We ran r²SCAN on CaPt₄Zn₄ (P4₂/nmc) and found that its hyperbolic window width is 0.00 eV and its mean interband ε″ (800–2500 nm) is 30. When C₈H₁₈Cl₂Cu₂S₂ (P2₁/c) is calculated with r²SCAN+rVV10, the stiffness coefficient c11 is 33.9 GPa, the stiffness coefficient c12 is 17.5 GPa, the stiffness coefficient c13 is 25.2 GPa, the stiffness coefficient c22 is 47.5 GPa, the stiffness coefficient c23 is 23.7 GPa and the stiffness coefficient c33 is 44.9 GPa. When KCu₂AsS₃ (P-1) is calculated with HSE06, the calculated minimum direct band gap is 2.20 eV and the calculated E_g^SOC is 2.15 eV. We ran r²SCAN on Sr₂Ir₅Si₄ (Fmmm) and found that its N(E_F) including spin-orbit coupling is 0.39 per eV per atom. When Ac₂GeBr₂ (R-3m) is calculated with r²SCAN+rVV10, the hull distance is 6 meV atom⁻¹, the cohesive energy per atom is 4.65 eV atom⁻¹, the mass density is 6.21 g/cc and the E_form (SOC) is -1.699 eV atom⁻¹. We ran HSE06 on KPbAlCl₆ (P312) and found that its calculated minimum direct band gap is 5.08 eV, its calculated E_g^SOC is 4.44 eV and its calculated smallest direct gap including spin–orbit coupling (SOC) is 4.48 eV. When SrAgP2O7 (P21/c) is calculated with r²SCAN, the stiffness coefficient c11 is 112 GPa, the stiffness coefficient c12 is 48.3 GPa, the stiffness coefficient c13 is 45.7 GPa, the stiffness coefficient c22 is 119 GPa, the stiffness coefficient c23 is 29.6 GPa and the stiffness coefficient c33 is 101 GPa. When MgNi₃(P₂O₇)₂ (P2₁/c) is calculated with r²SCAN+U, the principal EFG component V_zz at the Mg site is 2.49 ×10²¹ V/m², the (V_xx − V_yy)/V_zz at the Mg site is 0.04, the Mg NQCC (absolute value) is 12.0 MHz and the highest zero-field quadrupole resonance frequency of the Mg nuclei is 3.59 MHz. We ran r²SCAN on La₃Ir (Cmcm) and found that its mean atomic volume is 31.9 Å³/atom. We ran r²SCAN on La₂SF₄ (R-3m) and found that its CBM effective mass is 4.20 m_0. We ran r²SCAN+rVV10 on PbCdSnCl6 (P42nm) and found that its nearest-neighbour Cd–Cl distance is 2.63 Å, its nearest-neighbour Sn–Cl distance is 2.82 Å and its nearest-neighbour Pb–Cl distance is 2.87 Å. When Pt₂Ag₅Au₅ (C2/m) is calculated with r²SCAN, the N(E_F) including spin-orbit coupling is 0.26 per eV per atom. When Pu₂ClF₆ (Immm) is calculated with r²SCAN, the ΔH_f is -3.77 eV atom⁻¹. We ran r²SCAN on Ba2Rh4Sn3Sb (P-4m2) and found that its N(E_F) including spin-orbit coupling is 0.62 per eV per atom. We ran r²SCAN on PdAu₃Al₂ (C2/m) and found that its ΔH_f is -0.40 eV atom⁻¹. When Mn₆Ni₁₆P₇ (Fm-3m) is calculated with r²SCAN, the net magnetic moment μ is 0.00 μB/atom.